{"formula": "single tungsten adatom on Cu(100) whose surface layer is a quarter Ru", "xc": "transition-state theory on PBEsol", "remark": "not checked against measurements; a lower site may have been missed; the adatom is metastable, as it's lower once it enters or rearranges the surface; the added element's arrangement is assumed; the prefactor is assumed, and may be tenfold off", "exchange rate per path with a surface atom at 25 °C [s⁻¹]": 8.5e+06, "exchange rate per path with a surface atom at 100 °C [s⁻¹]": 1.6e+08, "exchange rate per path with a surface atom at 250 °C [s⁻¹]": 5e+09, "exchange rate per path with a surface atom at 400 °C [s⁻¹]": 3.5e+10}